First-principles data

In (I4/mmm) by r2SCAN+SOC => basal-plane resistivity scaling figure of merit (ρ0λ) 7.625 10⁻¹⁶ Ω m², (ρλ)_c 7.296 10⁻¹⁶ Ω m²
CuCa2SrBa (P4/mmm, No. 123) by PBEsol => basal-plane resistivity scaling figure of merit (ρ0λ) 26.80 10⁻¹⁶ Ω m², (ρλ)_c 26.20 10⁻¹⁶ Ω m², Poisson's ratio νH in the Hill approximation 0.270, speed of sound (longitudinal, polycrystalline) 3.327 km s⁻¹, transverse wave speed cT in a polycrystalline solid 1.869 km s⁻¹, ΘD (elastic) 181.0 K
HfTiGa2 (P4/mmm) by r²SCAN => basal-plane resistivity scaling figure of merit (ρ0λ) 8.684 10⁻¹⁶ Ω m², (ρλ)_c 12.47 10⁻¹⁶ Ω m²
TaPd (P4/nmm) by r²SCAN => basal-plane resistivity scaling figure of merit (ρ0λ) 10.04 10⁻¹⁶ Ω m², (ρλ)_c 20.61 10⁻¹⁶ Ω m²
Li3Zn (I4/mmm, No. 139) by PBEsol => basal-plane resistivity scaling figure of merit (ρ0λ) 9.068 10⁻¹⁶ Ω m², (ρλ)_c 9.402 10⁻¹⁶ Ω m²
Cu2Pt2Ba (I4/mmm, No. 139) by PBEsol => basal-plane resistivity scaling figure of merit (ρ0λ) 28.13 10⁻¹⁶ Ω m², (ρλ)_c 11.05 10⁻¹⁶ Ω m², Poisson's ratio νH in the Hill approximation 0.392, speed of sound (longitudinal, polycrystalline) 3.481 km s⁻¹, transverse wave speed cT in a polycrystalline solid 1.465 km s⁻¹, ΘD (elastic) 184.0 K
NiIr (P4/mmm, No. 123) by PBEsol => basal-plane resistivity scaling figure of merit (ρ0λ) 4.606 10⁻¹⁶ Ω m², (ρλ)_c 5.175 10⁻¹⁶ Ω m²
hcp Zn (P63/mmc, No. 194), initial structure: hcp by PBEsol => basal-plane resistivity scaling figure of merit (ρ0λ) 10.32 10⁻¹⁶ Ω m², (ρλ)_c 7.549 10⁻¹⁶ Ω m²